Computed values

formula & functional & a [Å] & lab value \\
\hline
skutterudite IrAs₃ & revPBE & 8.618 & a = 8.467 Å (skutterudite, 298 K) \\